r²SCAN+rVV10 predicts that YPtAs (P63/mmc) has an energy of formation of -1.38 eV/atom.
r²SCAN predicts that La2CeO5 (Pnma) has an energy of formation of -3.68 eV/atom.
r²SCAN predicts that ThMnPdSi2 (P42/mmc) has an energy of formation of -0.80 eV/atom.
r²SCAN predicts that KCr3S5 (C2/m) has an energy of formation of -1.18 eV/atom.
r²SCAN+D4 gives Bi2O2BrCl (P4mm, No. 99) an energy of formation of -1.38 eV/atom.
r²SCAN predicts that Na2Ca3Ta2O9 (R32, No. 155) has an energy of formation of -2.97 eV/atom.
r²SCAN predicts that Mn2Rh2B (I4/mcm, No. 140) (nonmagnetic calculation) has an energy of formation of 0.46 eV/atom.
r²SCAN predicts that KCrMo2O8 (P-3m1, No. 164) has an energy of formation of -2.25 eV/atom.
DFT-LDA gives Tl2Pb2Te3 (I-4, No. 82) an energy of formation of -0.27 eV/atom.
HSE06+D3 gives Ni(NH3)2Cl2 (C2/m) an energy of formation of -0.74 eV/atom.
vdW-DF-cx predicts that SrAu2SnS4 (I222, No. 23) has an energy of formation of -0.71 eV/atom.
r²SCAN predicts that Mn6Fe3Se10 (C222, No. 21) has an energy of formation of -0.70 eV/atom.
r²SCAN predicts that Y2MgBe4S (R-3m) has an energy of formation of -0.56 eV/atom.
r²SCAN gives LiMg2OsH5 (P4/nmm, No. 129) an energy of formation of -0.31 eV/atom.
r²SCAN+U+rVV10 predicts that Fe2CrBr6 (P21/c, No. 14) has an energy of formation of -0.86 eV/atom.
r²SCAN gives CaRu3B2 (P6/mmm, No. 191) an energy of formation of -0.29 eV/atom.